First-principles data

Crystal  Symmetry  Theory  Remark  Result  measured
RhAl2  I4/mmm  DFT (r2SCAN)  -  E_compound − E_competing phases 43 meV atom⁻¹; N(EF) 0.26 per eV per atom  -
RaTiO3  C222_1  DFT (r2SCAN)  -  total magnetic moment per atom 0.0 Bohr magnetons per atom  -
K2AuAs  Cmcm  DFT-PBE  -  V/N 31 A^3/atom  -
CsLiHg2Br6  P-1  r2SCAN+rVV10  -  calculated energy gap 2.3 eV  -
AsN4S4F5  P2_1/m  r2SCAN+D4  -  total magnetic moment per atom 0.0 Bohr magnetons per atom  -
K3MgH5  I4/mcm  r2SCAN+rVV10  -  V/N 18 A^3/atom  -
karrooite (MgTi2O5)  Cmcm  G0W0 with the Bethe-Salpeter equation (from r2SCAN)  -  calculated optical gap E_opt from G_0W_0 plus the Bethe-Salpeter equation 4.25 eV; lowest G₀W₀-BSE excitation energy at Q = 0 4.30 eV; calculated exciton binding energy included in the optical gap 0.67 eV  band gap = 3.6 eV (298 K)
TmBi2O4Cl  P4/mmm  hybrid DFT (HSE06)  4f levels left out  calculated minimum vertical gap between the valence and conduction bands 2.77 eV  -
NaV2F6  P42/mnm  r2SCAN+U  -  formation energy from the elements -3.1 eV atom⁻¹  -
Cs2WF6  P-3m1  r2SCAN+U  -  formation energy from the elements -3.0 eV atom⁻¹  -
VMo(BO3)2  R-3  r2SCAN+U  -  mass per unit volume 4.59 g/cm3; E_compound − E_competing phases -1 meV atom⁻¹  -
9R-BaMnO3  R-3m  hybrid DFT (HSE06)  -  calculated minimum vertical gap between the valence and conduction bands 3.62 eV  -
Li2PtPb  R3m  DFT (r2SCAN)  -  total magnetic moment per atom 0.0 Bohr magnetons per atom  -
NdCuW2O8  P-1  DFT (r2SCAN)  -  V/N 14 A^3/atom  -
Lu2Mn13O16  C2/m  r2SCAN+U  -  largest local moment 4.25 Bohr magnetons; magnetic polarization J 0.16 T; energetic preference for ferromagnetism over the lowest-lying alternative ordering -58 meV per magnetic atom  -
MgFe3O2(PO4)2  P21/c  r2SCAN+U  -  V/N 11 A^3/atom  -